With r2SCAN meta-GGA, we obtain for interstitial P in IrO2 (space group P42/mnm) (most stable site, P next to 3 O, host Ir displaced off the lattice sites) a minimum P-O distance of 1.55 Å and a P–vacancy distance (vacancy on the nearest ideal Ir site) of 0.80 Å.